Calculated properties

- InSiTe3 (P-31m), start: r²SCAN, carriers: electrons: G0W0@r2SCAN G₀W₀ conduction-band effective mass in the light-mass direction 0.26 m_0, G₀W₀ conduction-band effective mass in the heavy-mass direction 0.41 m_0, assured electron density-of-states effective mass (G0W0) 0.50 m_0, G0W0 Fermi surface complexity factor for electrons 4.5, assured Fermi surface complexity factor for electrons from G0W0 1.6